First-principles data

## Cd₂HgZnTe₄ [Pm, no. 6]
MACE-MPA-0 (machine-learned potential) results
volume: 34.9 Å³/atom